DFT results

Crystal; Theory; Remark; Result
tetragonal TiAl(110)/trigonal La2O2Se(01-11) interface; r2SCAN+rVV10; this method failed a lab check: work of separation; interfacial work of separation 1.42 J/m²
perovskite GdScO3(100)/fluorite CaF2(110) interface; r2SCAN+rVV10; -; "interfacial work of separation 1.22 J/m²; smallest cross-interface atomic separation 2.17 Å; interface dipole barrier 1.93 eV"